Simulation summary

At the r²SCAN level, K2Dy4Cu4S9 (C2/m) (remark: 4f moments left out) shows a net spin moment of 0.0 μB per atom.
According to r²SCAN, Au5Cd8O2 (I4/mmm) has a net spin moment of 0.0 μB per atom.
At the r2SCAN+rVV10 level, LaCuP2 (I4/mmm) shows a net spin moment of 0.0 μB per atom.
At the r2SCAN+rVV10 level, calcium thiocyanate (Ca(SCN)2) (P2_1/c) shows a net spin moment of 0.0 μB per atom.
According to r2SCAN+rVV10, LiSbP2Se6 (P2_1/c) has a net spin moment of 0.0 μB per atom.
According to r²SCAN, MgB2N2 (P6_3/mmc) has a net spin moment of 0.0 μB per atom.
At the r2SCAN+rVV10 level, SmSCl (Pmmn) (remark: 4f moments left out) shows a net spin moment of 0.0 μB per atom.
According to r²SCAN, Au2Be (I4/mmm) has a net spin moment of 0.0 μB per atom.
According to r2SCAN+rVV10, CaAgP (P63/mmc) has a net spin moment of 0.0 μB per atom.
According to r²SCAN, YNiSb (F-43m) has a net spin moment of 0.0 μB per atom.
At the r²SCAN level, NbNi5Ga4 (P4/nmm) shows a net spin moment of 0.0 μB per atom.
At the r²SCAN level, strontium carbonate (SrCO3) (P6_3mc) shows a net spin moment of 0.0 μB per atom.